Simulation summary

GeS2Sc3 (Immm) / DFT (r2SCAN) / atomic volume 18.8 A^3/atom
N11Si6Y3 (P4bm) / DFT (r2SCAN) / calculated band-gap energy 3.49 eV
beta-indium sesquiselenide / hybrid DFT (HSE06) / calculated minimum vertical gap between the valence and conduction bands 1.01 eV / calculated electronic band gap Eg with SOC included 0.56 eV; vs measured: smallest direct gap 1.16 eV (β, in the basal plane, 300 K, optical absorption), band gap 1.31 eV (β)
Ag8HfHg3Se8Sn3TcTe8 (C2) / r²SCAN+rVV10 / atomic volume 29.8 A^3/atom
calcium monotelluride (CaTe) (P63/mmc), (10-10) surface plane / DFT (r2SCAN) / surface energy per unit area 0.54 J/m²
Ag3F2 (Im-3m) / r²SCAN+rVV10 / volumetric mass density 7.35 g cm⁻³ / formation energy ΔEcp relative to the most competing phases 310 meV/atom / crystal binding energy relative to isolated atoms 2.93 eV per atom / density of states at the Fermi level 0.17 per eV per atom
Cs3BiSe4 (P212121) / r²SCAN+rVV10 / net magnetization 0.00 Bohr magnetons per atom
Cd3Hg2S4Te (I-4m2) / QSGW / calculated band-gap energy 1.07 eV
Co6GeW(110) surface (Fm-3m) / DFT (r2SCAN) / vacuum work function 4.54 eV
As3GeInZn(112) surface (Cm) / r²SCAN+rVV10 / surface energy per unit area 0.78 J/m²
B3Na2Si (R-3m) / DFT (r2SCAN) / volumetric mass density 2.00 g cm⁻³ / formation energy ΔEcp relative to the most competing phases 41 meV/atom / crystal binding energy relative to isolated atoms 4.32 eV per atom
CuPt6Te (Fm-3m) / r²SCAN+rVV10 / bulk modulus 226 GPa